Simulation summary

According to r²SCAN+rVV10, α-quartz SiO2(0001) with 9.7 F per nm² (remark: a thin slab's edges, which may be those of its other face) has a conduction band edge position with respect to the vacuum level of -2.78 eV. According to ωB97X-D3(BJ), gaseous SnH2(NHMe2)⁺ (doublet, cation of: (dimethylamine)dihydridotin) has a central atom–ligand distance d(Sn–H) of 1.707 Å, a Sn–N interatomic distance of 2.211 Å, a ∠H–Sn–H of 117 °, a smallest angle subtended at tin by its hydrogen and nitrogen neighbours of 97 ° and a largest ∠H–Sn–N of 99 °. According to r²SCAN-D4//PBE0-D3(BJ), the gas-phase reaction ZnBr2 + NH3 → ZnBr(NH2) + HBr (remark: not checked against measurements) has a reaction enthalpy ΔH_r at T = 298 K of 117.6 kJ mol⁻¹. At the HSE06 ΔSCF on r²SCAN geometries level, the metal atom (of those within 4 Å) whose 1s level changes most at an O vacancy (charge +2) in amorphous phase of In-Ga-Zn-O with 1:2:1 cation stoichiometry (remark: not checked against measurements; a learned potential made the glass; without the cell's charged background, about 0.2 eV higher per unit of positive charge; some sites include a lasting rearrangement of the glass) shows a Zn 2p core-level shift (CLS) averaged over 5 Zn sites and referenced to the mean Zn binding energy in the defect-free film of 0.54 eV, a Zn 2p XPS binding-energy shift from the element's average in the defect-free film (lowest of 5 sites occupied by Zn) of -0.26 eV and a Zn 2p core-level binding energy shift relative to the Zn average in the defect-free film (maximum over 5 sites where the atom is Zn) of 0.95 eV. At the r²SCAN+rVV10 level, Co-doped m-ZrO₂ (P21/c), 3.12 cat% Co, with 1.56% compensating O vacancies (fully relaxed, single Zr₃₁CoO₆₃ SQS) (remark: not checked against measurements) shows a calculated VBM–CBM gap (counting any defect levels) of 2.19 eV. At the a collision-limit estimate on CCSD(T)//PBE0-D3(BJ) level, the gas-phase reaction SnH3(NEtMe) → SnH3 + NEtMe (remark: not checked against measurements) shows a log10 of the upper limit to the high-pressure-limit rate constant (s⁻¹) at 200 °C of -9.5, a log10 of the upper limit to the high-pressure-limit rate constant (s⁻¹) at 300 °C of -4.6 and a log10 of the upper limit to the high-pressure-limit rate constant (s⁻¹) at 400 °C of -1.2. At the r²SCAN on HSE06 geometries level, a N interstitial complexed with a N interstitial (Nᵢ–Nᵢ) in monoclinic HfO₂ (charge +1, spin 1/2, about C1 symmetry, nucleus: O with 3 Hf at 2.04 to 2.12 Å, 2.53 Å from the atom with the most spin) (remark: this charge is never the stable one; the sign means little, as η is near 1) shows a ¹⁷O quadrupolar coupling constant C_Q of -0.81 MHz. At the ωB97M-V//ωB97X-D3(BJ) level, the gas-phase dissociation InMe3(OH2)⁺ → InMe3 + H2O⁺ (remark: not checked against measurements) shows a ΔE_diss(0 K) of 5.33 eV. According to optB88-vdW//rev-vdW-DF2, TiCl₄* on Al-terminated Al₃Ti(110) (remark: the same calculation in rev-vdW-DF2 missed its lab check on binding energies) has an adsorption free energy in the harmonic approximation at 200 °C and 10 Pa of -1.03 eV, an adsorption free energy in the harmonic approximation at 300 °C and 10 Pa of -0.76 eV and an adsorption free energy in the harmonic approximation at 400 °C and 10 Pa of -0.50 eV. According to DFT-HSE06, Ga substituting for Hf (Ga(Hf)) in ordered Hf₀.₅Zr₀.₅O₂ in P2₁ (ordered alloy, chemical potentials referenced to the elemental phases) (remark: a hybrid suits this metal reservoir poorly; not checked against measurements) has a defect formation energy E^f for a mid-gap Fermi level of 6.17 eV, an equilibrium charge state for a mid-gap Fermi level of -1 e, an energy of formation for net charge +1 with the electron chemical potential at the VBM of 6.59 eV and an energy of formation for net charge -1 with the electron chemical potential at the VBM of 9.04 eV. At the PW6B95-D3(BJ)//ωB97X-D3(BJ) level, the gas-phase silylation CuCl + SiHCl3 → Cu(SiCl3) + HCl (remark: not checked against measurements) shows an enthalpy change of the reaction at 298 K of 45.7 kJ mol⁻¹. At the r²SCAN+rVV10 with PBEsol's Born charges and ε∞ level, rutile-phase TiO₂ doped substitutionally with 1 Mg in place of Ti and interstitially with 2 H per 8 formula units (lowest-energy ordering found, stress-free Cm structure, ideal rutile setting with a ≤ b, clamped single-domain response at 0 K) (remark: this method missed its lab check; undoped rutile TiO2 comes out much too soft) shows a large-signal permittivity along c over ±1 MV/cm of 88.8, a field-induced polarization at 1 MV/cm along the c axis of 7.77 μC/cm² and a stored energy density at 1 MV/cm along the c axis of 3.85 J/cm³. According to DFT-r2SCAN, Ru at the Cu(111)/β-Si₃N₄(0001) coincidence interface (one solute per 0.50 nm² of interface, lattice-matched at 9:1 surface cells with a 0° twist, mismatch strain of -0.3% and -0.3% taken up by Si₃N₄) (remark: this method missed its lab check; an idealized interface, with no sites tried inside the Si3N4; the conductor would break within itself first; the fracture surfaces are metastable; includes a transfer of charge that parted faces wouldn't have) has a solute-induced change in the work of separation per solute atom in the Rice-Wang model, solute on the Si₃N₄ side after fracture (negative = embrittling) of 0.72 eV and a change in ideal work of separation per unit area on solute segregation, solute remaining on the Si₃N₄ surface of 0.23 J/m2. At the r²SCAN-D4//ωB97X-D3(BJ) level, the gas-phase dissociation Ti(tBu)Cl3 → TiCl3 + tBu (remark: not checked against measurements) shows a BDE(0 K) of 1.98 eV. At the DD-PBE0 + transition-state theory with r²SCAN prefactors level, O-vacancy defect in a-In-Ga-Zn-O of metal composition In:Ga:Zn = 2:3:1 (atomic) (model 4 (174 atoms/cell)) (remark: a learned potential made the glass; not checked against measurements; corrected for the glass's own relaxation) shows a diffusion activation energy of the defect (charge state +2, 100–400 °C) of 1.22 eV and a lg(D_0 / cm² s⁻¹), charge state +2, Arrhenius fit over 100–400 °C of -0.6. According to HISS, defect complex of an oxygen vacancy and an added nitrogen atom near the a-Al₂O₃/a-InGa₃Zn₂O₈ heterointerface (depth in a-Al₂O₃ = 5.2 Å, relative to interface 1) (remark: one site in one model; a lower structure may be missing; not checked against measurements) has a N binding energy at fixed charge state q = +2 (free-atom reference, positive = bound) of 2.25 eV, a binding energy of N relative to a free N atom (positive if bound), Fermi level at the VBM of amorphous InGa₃Zn₂O₈ of 4.41 eV, an energy required to remove the N atom to a free atom, with the Fermi level at midgap of amorphous InGa₃Zn₂O₈ of 2.50 eV and a binding energy of N relative to a free N atom (positive if bound), Fermi level at the CBM of amorphous InGa₃Zn₂O₈ of 6.17 eV. According to r²SCAN+rVV10, C6H5NH2 on clean Ta(110) (molecular adsorption, coverage 0.81 nm⁻²) has a Bader charge on the adsorbate (net, positive for electron loss) of -1.30 e and a change in work function on adsorption (ΔΦ) of -1.29 eV. According to a collision-limit estimate on r²SCAN-D4//PBE0-D3(BJ), the gas-phase reaction Hf(GeH3)Cl3 → HfCl3 + GeH3 (remark: not checked against measurements) has a log10 of the upper limit to the high-pressure-limit rate constant (s⁻¹) at 200 °C of -8.7, a log10 of the upper limit to the high-pressure-limit rate constant (s⁻¹) at 300 °C of -4.1 and a log10 of the upper limit to the high-pressure-limit rate constant (s⁻¹) at 400 °C of -0.8. At the optB88-vdW//r²SCAN+rVV10 level, the reaction [C5H7O2]* + Ru(tmm)(CO)3 → [C5H7O2]Ru(tmm)(CO)2* + CO (Ru(tmm)(CO)3 = tricarbonyl(trimethylenemethane)ruthenium) at a full inhibitor layer of acetylacetone (enol) (bound by Hacac → C5H7O2* + ½ H2; 3.4 per nm²) on bare TiN(100) (1.78 nm² cell) (remark: not checked against measurements; from a constrained structure, not a true saddle; its electronic state is in doubt) shows an activation energy E_a referenced to the adsorbed state of 5.26 eV. According to r²SCAN+rVV10, initially bare W(110), after adsorbing 4.7 F per nm² (0.85 nm² cell) (remark: from a provisional projection) has a mean F-W ICOHP for added F bonded to 3 W of -2.02 eV and an ICOBI-derived mean bond order of F–W bonds formed by added F having 3 W in the first coordination shell of 0.21. At the PBEsol (partly with r²SCAN force constants) + T-matrix and Boltzmann transport level, Mo on Al's site in wurtzite AlN in P63mc (charge +1, 2 unpaired electrons, no free-carrier scattering, 1e20 defects/cm³, 300 K, relaxation-time approximation) (remark: the same calculation in r2SCAN missed its lab check on dopants that give free carriers; the defect's scattering is probably a little low; leaves out scattering by the defect's spin or reorientation) shows a phonon frequency f_50 at 50% of the accumulated κ_ph of 5.8 THz and a phonon mean free path at 50% cumulative thermal conductivity of 73 nm. At the PBE0-D3(BJ)//ωB97X-D3(BJ) level, the gas-phase dissociative ionization e⁻ + NiF3 → NiF2⁺ + F + 2 e⁻ (remark: not checked against measurements) shows a 0 K thermochemical threshold energy of 13.91 eV. According to harmonic transition-state theory on rev-vdW-DF2, the reaction Cu(acac)2* → Cu(acac)* + acac* on Al-terminated θ-CuAl2(001) precovered with 15.9 Al per nm² (1.83 nm² cell, acac: acetylacetonate) (remark: this method missed its lab check on clean surfaces' barriers; the saddle is mainly another motion than the bond's breaking; may be too fast, as any rise to the separated fragments isn't counted) has a log10 γ at 300 °C, γ = reaction probability per gas-surface collision of 0.0. At the harmonic transition-state theory on rev-vdW-DF2 level, the O-transfer step from adsorbed CHCHO to the Cu(111) surface, CHCHO* → C₂H₂* + O* (remark: this method missed its lab check on barriers) shows a log10(k_f/s⁻¹) at 200 °C of -4.4, a log10(k_f/s⁻¹) at 300 °C of -1.5, a log10(k_f/s⁻¹) at 400 °C of 0.7 and a common logarithm of the rate constant of the back reaction in s⁻¹ per site, at 300 °C and unit coverages of 3.6. At the r²SCAN+rVV10 level, single Rh atom on free-standing ML h-BN with an N-rich 5-7 tilt grain boundary (N-N bonds, misorientation 21.8°) (at the saddle point for penetration through the sheet) (remark: the highest hop lies on one face, not in the crossing) shows a structural deformation energy of the sheet of 2.16 eV. According to DFT-r2SCAN, low-density amorphous InGaZnO₄ (5.53 g/cm³) with one O atom replaced by F (site-averaged) (remark: a learned potential made the glass; not checked against measurements) has an incorporation energy of ½F₂ into the O vacancy (initial charge 0, final charge +1, Fermi energy at the CBM, negative if exothermic) of -4.67 eV and an incorporation energy of ½F₂ into the O vacancy (initial charge +2, final charge +1, Fermi energy at the CBM, negative if exothermic) of -4.53 eV. At the transition-state theory on optB88-vdW//r²SCAN+rVV10 (no better than guessing on published processes) level, the initial uptake of Mo(CO)6 after the inhibitor isopropanol (100 Pa; a layer with a one-molecule gap in each cell wherever it stays) on bare W(110) against amorphous Si₃N₄ having 4.3 NH₂ and 4.3 NH sites per nm² (gas-phase precursor at a pressure of 10 Pa) (remark: r2SCAN+rVV10 missed its lab check on sticking probabilities; first steps on ideal surfaces, not a film's selectivity; one patch of a glass that a learned potential made; the slab has a lower form; this approach missed its lab check on selectivity; uptake on Si3N4 is rough; uptake on W(110) is rough) shows a log10 of the uptake selectivity for W(110) over Si₃N₄ (ratio of rates) at 150 °C of 0.7, a log10 of the uptake selectivity for W(110) over Si₃N₄ (ratio of rates) at 250 °C of 0.2 and a log10 of the uptake selectivity for W(110) over Si₃N₄ (ratio of rates) at 350 °C of -0.1. At the DFT-HSE06 level, Fe substituting for Ti (Fe(Ti)) in anatase TiO₂ in I4₁/amd (charge +2, spin 2, about Cs symmetry, nucleus: Ti with 6 O at 1.89 to 2.03 Å, 3.02 Å from the atom with the most spin) (remark: a lower, rearranged state exists) shows a Voronoi spin population of the atom of 0.004 electrons, an integrated s spin density inside the atomic PAW sphere of 0.001 electrons, a N_p↑ − N_p↓ in the atom's PAW sphere of 0.001 electrons and a d contribution to the site's PAW-sphere spin magnetisation of 0.002 electrons. At the r²SCAN+rVV10 level, strontium-doped HfO₂ in the polar Pca2_1 phase, Sr on 3.12% of cation sites with compensating V_O on 1.56% of O sites (film orientation (111), +1% biaxial strain, Hf₃₁SrO₆₃ simulation cell, one quasi-random structure) shows a mean Sr charge state from Bader partitioning, positive for electron loss of 1.59 e, a mean Hf charge state from Bader partitioning, positive for electron loss of 2.73 e and a mean O charge state from Bader partitioning, positive for electron loss of -1.37 e. At the LAK + Boltzmann transport with a constant mean free path level, AuBe5-type ZrCu₅ (at the r2SCAN equilibrium geometry) (remark: the same calculation in r2SCAN missed its lab check; the mean Hall coefficient's sign depends on the scattering that is assumed) shows an ordinary R_H (295 K, B → 0) of 0.377 ×10⁻¹⁰ m³/C. According to r²SCAN+rVV10, a C atom (bonded to 2 H, N and C) of gaseous ethylmethylamine (HNEtMe) (isolated molecule) has a shortest C–H bond length of 1.10 Å, a longest C–H bond length of 1.11 Å, a bond distance R(C–N) of 1.45 Å and a C–C bond length of 1.52 Å. At the CCSD(T)//ωB97X-D3(BJ) level, the gas-phase dissociation TaF3(OH) → TaF2(OH) + F (remark: not checked against measurements) shows a BDE(0 K) of 5.64 eV.